Calculated properties

AlMo3 in Pm-3n, #223, F(i) diffusion, rate-limiting transition state for 3D diffusion, F with 3 Mo and 2 Al neighbors; r2SCAN meta-GGA; energy ħω of the lower of the two F modes transverse to the diffusion path (frozen lattice): 61 meV; higher vibrational energy ħω of F perpendicular to the migration path (host atoms fixed): 61 meV
Ru in P63/mmc, #194, F(i) diffusion, highest-energy TS for 3D migration, F neighbors: 3 Ru; r2SCAN meta-GGA; energy ħω of the lower of the two F modes transverse to the diffusion path (frozen lattice): 74 meV; higher vibrational energy ħω of F perpendicular to the migration path (host atoms fixed): 75 meV
Pd2Si in P-62m, F trapped at a vacancy of Pd, the lowest of the inequivalent Pd sites, F next to 1 Si; r2SCAN meta-GGA; lowest of the three local vibrational mode energies of F (host atoms fixed): 21 meV; intermediate ħω of the three localized F modes in a rigid host lattice: 25 meV; ħω_max of the three F modes (fixed host): 59 meV
Co in Fm-3m, #225, interstitial F, FM, alternative low-energy site, F with 6 Co neighbors, 1.78 Å from the closest perfect-lattice Co position; RPBE; lowest of the three local vibrational mode energies of F (host atoms fixed): 40 meV; intermediate ħω of the three localized F modes in a rigid host lattice: 40 meV; ħω_max of the three F modes (fixed host): 40 meV
Ag in Fm-3m, #225, interstitial F, F at its preferred site, with 6 Ag in its coordination shell; r2SCAN meta-GGA; lowest of the three local vibrational mode energies of F (host atoms fixed): 33 meV; intermediate ħω of the three localized F modes in a rigid host lattice: 33 meV; ħω_max of the three F modes (fixed host): 33 meV
Ta2N in P-31m, #162, interstitial F, energetically preferred site, F with 4 Ta and 3 N neighbors; r2SCAN meta-GGA; lowest of the three local vibrational mode energies of F (host atoms fixed): 50 meV; intermediate ħω of the three localized F modes in a rigid host lattice: 55 meV; ħω_max of the three F modes (fixed host): 81 meV
W in Pm-3n, #223, interstitial F, F at its preferred site, with 5 W in its coordination shell; r2SCAN meta-GGA; lowest of the three local vibrational mode energies of F (host atoms fixed): 30 meV; intermediate ħω of the three localized F modes in a rigid host lattice: 60 meV; ħω_max of the three F modes (fixed host): 60 meV
WN in Pm-3m, #221, fluorine trapped by the nitrogen vacancy, fluorine with 4 W and 8 N in its coordination shell; r2SCAN meta-GGA; lowest of the three local vibrational mode energies of F (host atoms fixed): 31 meV; intermediate ħω of the three localized F modes in a rigid host lattice: 47 meV; ħω_max of the three F modes (fixed host): 47 meV
TaN in P-62m, #189, fluorine trapped by the tantalum vacancy, lowest-energy Ta site, F coordinated by 3 Ta and 6 N; r2SCAN meta-GGA; lowest of the three local vibrational mode energies of F (host atoms fixed): 50 meV; intermediate ħω of the three localized F modes in a rigid host lattice: 61 meV; ħω_max of the three F modes (fixed host): 68 meV
TaSi2 in P6222, #180, interstitial F, energetically preferred site, F with 1 Si and 2 Ta neighbors; r2SCAN meta-GGA; lowest of the three local vibrational mode energies of F (host atoms fixed): 34 meV; intermediate ħω of the three localized F modes in a rigid host lattice: 58 meV; ħω_max of the three F modes (fixed host): 63 meV
Mo3Si in Pm-3n, #223, interstitial F, energetically preferred site, F with 1 Si and 3 Mo neighbors; r2SCAN meta-GGA; lowest of the three local vibrational mode energies of F (host atoms fixed): 43 meV; intermediate ħω of the three localized F modes in a rigid host lattice: 53 meV; ħω_max of the three F modes (fixed host): 60 meV
NbAl3 in I4/mmm, F trapped at a vacancy of Nb, F next to 2 Al; r2SCAN meta-GGA; lowest of the three local vibrational mode energies of F (host atoms fixed): 20 meV; intermediate ħω of the three localized F modes in a rigid host lattice: 31 meV; ħω_max of the three F modes (fixed host): 36 meV